First-principles data

transition-state theory on optB88-vdW//r2SCAN+rVV10 run on clean W(110), reaction MoCl5 → MoCl4* + Cl* at a full inhibitor layer of phenylphosphonic acid (bound by PhPO3H2 → PC6H6O3* + ½ H2; 2.0 per nm²), less one molecule per cell,, 1.48 nm² cell, gas at 10 Pa (remark: not checked against measurements; from a constrained structure, not a true saddle; other bonds change too; with estimated vibrations) finished: common logarithm of the rate coefficient for the reverse process (per second) at 400 °C = 9.4
r2SCAN+rVV10 run on chlorinated (-111) face of monoclinic-phase HfO2 with 2.3 singly coordinated and 6.9 bridging Cl ligands per nm², MoO2Cl2 adsorbed, 1.31 nm² cell (remark: includes the strain of a crowded layer) finished: adsorption-induced change in cell dipole moment, positive with the positive end outward = -0.06 e Å, ZPVE contribution to the adsorption energy = 0.02 eV, adsorption entropy ΔS_ads at 250 °C and 1 bar, harmonic approximation = -164 J/(mol K)
transition-state theory on optB88-vdW//r2SCAN+rVV10 run on Co(0001) at full monolayer H* coverage on fcc sites, reaction MoO2Cl2 → MoOCl2* + O*, 0.84 nm² cell, gas at 10 Pa (remark: r2SCAN+rVV10 missed its lab check on sticking probabilities; another reaction may be faster; from a constrained structure, not a true saddle; its electronic state is in doubt; the product can fall back, so it assumes a further step that takes 1 s; with estimated vibrations) finished: common logarithm of the net per-site reaction rate in s⁻¹ at 150 °C, competition from other reactions ignored = -38.5, common logarithm of the net per-site reaction rate in s⁻¹ at 250 °C, competition from other reactions ignored = -33.6, common logarithm of the net per-site reaction rate in s⁻¹ at 350 °C, competition from other reactions ignored = -30.1, common logarithm of the net per-site reaction rate in s⁻¹ at 450 °C, competition from other reactions ignored = -27.6
r2SCAN+rVV10 run on bare TiN(100) surface, reaction [C2H6N]* + RuCpEt(CO)2 → [C2H6N]Ru(C5H5)Et(CO)* + CO (RuCpEt(CO)2 = dicarbonyl(cyclopentadienyl)(ethyl)ruthenium) at a full inhibitor layer of bis(dimethylamino)dimethylsilane (bound by SiMe2(NMe2)2 → SiC4H12N* + C2H6N*; 1.1 per nm²), 1.78 nm² cell (remark: an unconfirmed saddle; its electronic state is in doubt) finished: reacting Ru-N distance at the transition state = 2.26 angstrom, reacting Ru-C distance at the transition state = 2.65 angstrom
transition-state theory on HSE06-D3(BJ)//r2SCAN+rVV10 run on silicon (100)-(2×1) surface in which every dimer carries one OH group and one hydrogen atom (OH always on the same side of the row), tricarbonyl(2,3-dimethylbutadiene)ruthenium adsorbed, 1.18 nm² cell, gas at 10 Pa (remark: not checked against measurements) finished: log10 θ_eq of the intact molecule at 250 °C, neglecting reactions = -8.0
transition-state theory on rev-vdW-DF2//r2SCAN+rVV10 run on clean Cu(111), (tert-butylimido)tris(dimethylamido)tantalum adsorbed on a full inhibitor layer of aniline (bound by aniline → C6H6N* + ½ H2; 5.4 per nm²), 1.48 nm² cell, gas at 10 Pa (remark: not checked against measurements; with estimated vibrations) finished: log10 θ_eq of the intact molecule at 250 °C, neglecting reactions = -10.8
r2SCAN+rVV10 run on model Ru native oxide: disordered RuO2 overlayer on Ru(0001), 3.8 OH per nm², reaction [C4H10O3P]H* + Ru(EtCp)2 → [C4H10O3P]Ru(EtCp)* + EtCpH (Ru(EtCp)2 = bis(ethylcyclopentadienyl)ruthenium) at a full inhibitor layer of butylphosphonic acid (bound by BuPO3H2 + OH* → PC4H10O3* + H2O; 3.8 per nm²), 1.57 nm² cell (remark: not checked against measurements; one patch of a glass that a learned potential made) finished: overall reaction energy, separated reactants to separated products = 1.19 eV
rev-vdW-DF2//r2SCAN+rVV10 run on amorphous MoO3 slab with a surface OH density of 4.1 per nm², modeling the native oxide on molybdenum, reaction MoCl5 → MoCl4* + Cl* at a full inhibitor layer of (dimethylamino)trimethylsilane (bound by SiMe3(NMe2) + H* → SiC3H9* + C2H7N; 2.7 per nm²), 1.46 nm² cell (remark: not checked against measurements; from a constrained structure, not a true saddle; may be too low, as electrons probably enter the slab's coarsely sampled conduction band; one patch of a glass that a learned potential made) finished: ΔE_TS (vs. separated reactants) = 0.37 eV, energy barrier with respect to the adsorbed state = 0.96 eV, E_TS(inhibited) − E_TS(uninhibited), each at its best site = 1.11 eV
rev-vdW-DF2//r2SCAN+rVV10 run on clean Ru(0001), reaction Ru(acac)3 → Ru(acac)2* + acac* (Ru(acac)3 = tris(acetylacetonato)ruthenium) at a full inhibitor layer of bis(dimethylamino)dimethylsilane (bound by SiMe2(NMe2)2 → SiC6H17N2* + ½ H2; 1.9 per nm²), 1.57 nm² cell (remark: not checked against measurements; a structure isn't fully relaxed; a surface atom is drawn up, over an unknown barrier; from a constrained structure, not a true saddle) finished: ΔE_TS (vs. separated reactants) = 4.86 eV, energy barrier with respect to the adsorbed state = 5.80 eV, E_TS(inhibited) − E_TS(uninhibited), each at its best site = 7.98 eV
transition-state theory on HSE06-D3(BJ)//r2SCAN+rVV10 run on (3 OH + 1 H2O) per 4 top Ga atoms on GaN(0001), reaction O-H* + Ru(EtCp)2 → O-Ru(EtCp)* + EtCpH (Ru(EtCp)2 = bis(ethylcyclopentadienyl)ruthenium), 1.05 nm² cell, gas at 10 Pa (remark: r2SCAN+rVV10 missed its lab check on sticking probabilities; a lower path may exist; the polar slab has an unscreened field; the slab has a lower form) finished: common logarithm of the net per-site reaction rate in s⁻¹ at 150 °C, competition from other reactions ignored = -24.0, common logarithm of the net per-site reaction rate in s⁻¹ at 250 °C, competition from other reactions ignored = -19.7, common logarithm of the net per-site reaction rate in s⁻¹ at 350 °C, competition from other reactions ignored = -16.7, common logarithm of the net per-site reaction rate in s⁻¹ at 450 °C, competition from other reactions ignored = -14.6
r2SCAN+rVV10 run on hydroxylated monoclinic ZrO2(-111), with 4.5 bridging OH per nm², carrying the product of O-H* + Ru(EtCp)(NC4H4) → O-Ru(EtCp)* + pyrrole, H2 adsorbed, 1.33 nm² cell (remark: the precursor's own reaction is doubtful) finished: adsorption-induced change in cell dipole moment, positive with the positive end outward = 0.01 e Å, ZPVE contribution to the adsorption energy = 0.10 eV, adsorption entropy ΔS_ads at 250 °C and 1 bar, harmonic approximation = -98 J/(mol K)
transition-state theory on HSE06-D3(BJ)//r2SCAN+rVV10 run on amorphous SiO2 surface with an OH density of 4.1 nm⁻², reaction O-H* + Cu(dmap)2 → O-Cu(dmap)* + Hdmap (Cu(dmap)2 = bis(1-dimethylamino-2-propoxo)copper) at a full inhibitor layer of (dimethylamino)trimethylsilane (bound by SiMe3(NMe2) + H* → SiC3H9* + C2H7N; 2.8 per nm²), less one molecule per cell,, 1.45 nm² cell, gas at 10 Pa (remark: not checked against measurements; an unconfirmed saddle; one patch of a glass that a learned potential made; the slab has a lower form; with estimated vibrations) finished: common logarithm of the net per-site reaction rate in s⁻¹ at 150 °C, competition from other reactions ignored = -1.9, common logarithm of the net per-site reaction rate in s⁻¹ at 250 °C, competition from other reactions ignored = -2.2, common logarithm of the net per-site reaction rate in s⁻¹ at 350 °C, competition from other reactions ignored = -2.3
RPBE//r2SCAN+rVV10 run on clean Mo(110), reaction Ru(cymene)(chd) → Ru(chd)* + cymene* (Ru(cymene)(chd) = (1,3-cyclohexadiene)(p-cymene)ruthenium), 1.12 nm² cell (remark: r2SCAN+rVV10 missed its lab check on barriers; a higher saddle may lie on the way; crowded by its periodic images; the adsorbed molecule has a nearly broken bond) finished: energy barrier with respect to the adsorbed state = 1.22 eV
transition-state theory on optB88-vdW//r2SCAN+rVV10 (no better than guessing on published processes) run on clean ruthenium (0001) versus OH-terminated amorphous SiO2 (4.1 OH/nm²), initial uptake of MoOCl4 with no inhibitor, precursor at 10 Pa (remark: r2SCAN+rVV10 missed its lab check on sticking probabilities; first steps on ideal surfaces, not a film's selectivity; one patch of a glass that a learned potential made; the slab has a lower form; this approach missed its lab check on selectivity; uptake on Ru(0001) may be too high) finished: log10 of the uptake selectivity for Ru(0001) over SiO2 (ratio of rates) at 250 °C = 1.1, log10 of the uptake selectivity for Ru(0001) over SiO2 (ratio of rates) at 400 °C = 1.9, log10 of the uptake selectivity for Ru(0001) over SiO2 (ratio of rates) at 550 °C = 2.4
optB88-vdW//r2SCAN+rVV10 run on 4H-SiC(0001), with one H on each top Si atom, reaction Si-H* + Hf(OtBu)4 → Si-OtBu* + HfH(OtBu)3 (Hf(OtBu)4 = tetrakis(tert-butoxo)hafnium), 1.56 nm² cell (remark: not checked against measurements; on the hexagonally stacked one of this polytype's two terraces) finished: E(adsorbed products) − E(separated reactants) = -0.30 eV, overall reaction energy, separated reactants to separated products = 0.64 eV, desorption energy of the gaseous by-product = 0.94 eV
rev-vdW-DF2//r2SCAN+rVV10 run on hydroxylated rutile SnO2(110), with 4.7 terminal OH and 4.7 bridging OH per nm², reaction O-[C3H9Si]* + MoO2Cl2 → O-MoOCl2(O[C3H9Si])* at a full inhibitor layer of (dimethylamino)trimethylsilane (bound by SiMe3(NMe2) + H* → SiC3H9* + C2H7N; 2.3 per nm²), less one molecule per cell,, 1.29 nm² cell (remark: not checked against measurements; a structure isn't fully relaxed; from a constrained structure, not a true saddle; sensitive to the slab's thickness) finished: ΔE_TS (vs. separated reactants) = 1.13 eV, energy barrier with respect to the adsorbed state = 1.71 eV
transition-state theory on rev-vdW-DF2//r2SCAN+rVV10 run on (0001) face of AlN with NH2 on three quarters of the surface aluminum atoms and NH3 on the remainder, after MoOF4 converts one N-H* site to N-MoOF3* with loss of HF, reaction MoOF3* + H2 → MoHF3(OH)*, 1.00 nm² cell, gas at 10 Pa (remark: not checked against measurements; the adsorbed and transition states count from slightly different forms of the surface; the polar slab has an unscreened field; the precursor's own reaction is doubtful; the reference surface relaxed to a lower form; with estimated vibrations) finished: log10 of the forward rate constant from the adsorbed state (s⁻¹) at 250 °C = -6.8
rev-vdW-DF2//r2SCAN+rVV10 run on bare Ta(110), bis(ethylcyclopentadienyl)ruthenium adsorbed on a full inhibitor layer of aniline (bound by aniline → C6H6N* + ½ H2; 2.4 per nm²), less one molecule per cell,, 1.23 nm² cell (remark: not checked against measurements) finished: molecular adsorption energy (negative if bound) = -2.04 eV
transition-state theory on optB88-vdW//r2SCAN+rVV10 run on β-Si3N4(0001) with 6.0 Si-H and 6.0 NH per nm², tetrakis(dimethylamido)hafnium adsorbed, 1.50 nm² cell (remark: not checked against measurements) finished: log10 k_des (k_des in s⁻¹) for desorption of the intact molecule at 150 °C = 10.6, log10 k_des (k_des in s⁻¹) for desorption of the intact molecule at 250 °C = 12.6
optB88-vdW//r2SCAN+rVV10 run on clean Ir(111), reaction Ru(EtCp)2 → Ru(EtCp)* + EtCp* (Ru(EtCp)2 = bis(ethylcyclopentadienyl)ruthenium) at a full inhibitor layer of (dimethylamino)trimethylsilane (bound by SiMe3(NMe2) → SiC5H14N* + ½ H2; 1.9 per nm²), 1.59 nm² cell (remark: not checked against measurements; a higher saddle may lie on the way; the inhibitors move aside, over an unknown barrier; the top may be a constrained point on the way into the layer) finished: ΔE_TS (vs. separated reactants) = 1.78 eV, E_TS(inhibited) − E_TS(uninhibited), each at its best site = 3.72 eV
rev-vdW-DF2//r2SCAN+rVV10 run on Si0.5Ge0.5(100)-(2×1), with one H on each dimer atom, reaction Si-H* + Hf(NMe2)4 → Si-NMe2* + HfH(NMe2)3 (Hf(NMe2)4 = tetrakis(dimethylamido)hafnium), 1.22 nm² cell (remark: r2SCAN+rVV10 missed its lab check on barriers; an approximate top, which may be no true saddle; one random arrangement of the alloy) finished: energy barrier with respect to the adsorbed state = 0.73 eV, ΔE_TS (vs. separated reactants) = 0.10 eV
transition-state theory on r2SCAN+rVV10 run on amorphous Ta2O5 surface with an OH density of 4.7 nm⁻², reaction O-[C5H13O2Si]* + MoCl5 → O-MoCl4* + [C5H13O2Si]Cl at a full inhibitor layer of trimethoxy(propyl)silane (bound by Si(nPr)(OMe)3 + H* → SiC5H13O2* + CH4O; 1.6 per nm²), 1.27 nm² cell, gas at 10 Pa (remark: not checked against measurements; an unconfirmed saddle; one patch of a glass that a learned potential made; the slab has a lower form; with estimated vibrations) finished: base-10 logarithm of the Arrhenius A factor for reaction from the adsorbed precursor state in s⁻¹ at 400 °C = 13.2, log10 of the forward rate constant from the adsorbed state (s⁻¹) at 400 °C = 0.1
rev-vdW-DF2//r2SCAN+rVV10 run on bare C54-TiSi2(001), reaction [C2H5O]* + MoCl5 → Cl* + [C2H5O]MoCl4* at a full inhibitor layer of ethanol (bound by EtOH → C2H5O* + H*; 5.1 per nm²), less one molecule per cell,, 1.57 nm² cell (remark: not checked against measurements; the slab has a lower form) finished: E(adsorbed products) − E(separated reactants) = -1.51 eV, overall reaction energy, separated reactants to separated products = 0.06 eV
transition-state theory on optB88-vdW//r2SCAN+rVV10 (no better than guessing on published processes) run on a-MoO3 (4.1 OH/nm², model of Mo native oxide) vs. a-SiO2 (4.1 OH/nm²), initial uptake of dicarbonyl(methylcyclopentadienyl)(nitrosyl)molybdenum with no inhibitor, precursor at 10 Pa (remark: r2SCAN+rVV10 missed its lab check on sticking probabilities; first steps on ideal surfaces, not a film's selectivity; one patch of a glass that a learned potential made; the limits are for a further step that takes 1 s or no time; the slab has a lower form; this approach missed its lab check on selectivity; uptake on oxidised Mo is rough) finished: lower limit of log10 of the uptake rate on oxidised Mo over that on SiO2 at 150 °C = -1.9, log10 of the oxidized-Mo/SiO2 uptake rate ratio, upper limit, at 150 °C = 9.2